When the (102) facet of stannite Cu$_{2}$CdSnTe$_{4}$ (against: Si) is calculated with band alignment (HSE06, as a correction to r2SCAN+rVV10), the HSE06 conduction-band discontinuity E$_{c}$ − E$_{c}$(Si) is -0.15 eV, the HSE06 valence band offset E$_{v}$(Si) − E$_{v}$(material) is -0.30 eV and the lower of the electron and hole barrier heights from silicon calculated with HSE06 is -0.30 eV.